Simulation summary

formula  case  functional  remark  result
Si2H6* + I* → SiH3SiH2* + HI* on ScSi(010) (axes c < a < b) with mixed Sc/Si termination  -  optB88-vdW//rev-vdW-DF2  not checked against measurements  surface reaction energy ΔE, each adsorbate in its own cell 2.12 eV
the reaction CF3CO* → CF2CO* + F* on Rh(100)  -  optB88-vdW//rev-vdW-DF2  not checked against measurements  surface reaction energy ΔE, each adsorbate in its own cell -0.05 eV
amorphous SiO2 with a free OH density of 1.4 nm⁻²  etch step (*O)2SiF2 + HF(g) + H2O(g) → (*O)SiF3 + *OH + H2O(g) (HF breaking the Si-O back bond, with H2O as the proton's relay; once the site has reacted with 1 HF), at the Si that starts bonded to F at 1.58, F at 1.58, O at 1.59 and O at 1.61 Å, whose 1.61 Å bond breaks, 1.45 nm² cell  r²SCAN+rVV10  not checked against measurements; one patch of a glass that a learned potential made; one site of one small amorphous model; other bonds change too; the surface is metastable, as it has a lower form  reaction energy from separated reactants to separated products -0.89 eV; energy required to desorb the volatile reaction product 0.61 eV
CH3CHCH3(ads) → CH3CCH3(ads) + H(ads) on Al/Cu-terminated η2-CuAl(001) in the b < c < a axis setting  -  rev-vdW-DF2  not checked against measurements  surface reaction energy ΔE, each adsorbate in its own cell 0.67 eV
β-Si3N4(0001) with surface group densities of 6.0 nm⁻² for NH2 and 6.0 nm⁻² for NH  etch step (*N)SiF3 + SF4(g) → *N(SF3) + SiF4(g) (SF4 breaking the last Si-N back bond; once the site has reacted with 2 HF; the site also has a dative bond), 1.50 nm² cell  HSE06-D3(BJ)//r²SCAN+rVV10  not checked against measurements; other bonds change too; the reference surface relaxed to a lower form  reaction energy from separated reactants to separated products 0.63 eV; adsorbed product complex energy with respect to the isolated reactants 0.32 eV
bond scission in SiI2N(CH3)2* yielding SiIN(CH3)2* + I* on Si-terminated HfSi(210) (axes chosen so that b < c < a)  -  optB88-vdW//rev-vdW-DF2  not checked against measurements  surface reaction energy ΔE, each adsorbate in its own cell -0.39 eV
bond scission of adsorbed CH3NH that gives CH3* and NH* on the Al-terminated (100) surface of NiAl  -  rev-vdW-DF2  not checked against measurements  surface reaction energy ΔE, each adsorbate in its own cell -0.37 eV
F-terminated m-HfO2(-111) (18.3 F nm⁻²)  ligand transfer F* + CF3COOH → CF3COO* + HF, which hands CF3COO to a top Hf atom (originally bonded to 5 F and 3 O), 1.31 nm² cell  r²SCAN+rVV10  not checked against measurements; the ligand ends on another atom; the starting site has a lower form; the surface is metastable, as it has a lower form  reaction energy from the separated reactants to the separated products -0.37 eV